Lu2Cd(NO3)8 in I-4; DFT-HSE06; ΔH_f: -0.79 eV per atom
CoAl2Se4 in Pna21; r2SCAN+rVV10; ΔH_f: -0.79 eV per atom
HgIn2Te3I2 in C2, no. 5; r2SCAN+rVV10; ΔH_f: -0.41 eV per atom
YNbF6 in C2/m, no. 12; DFT-r2SCAN; ΔH_f: -3.72 eV per atom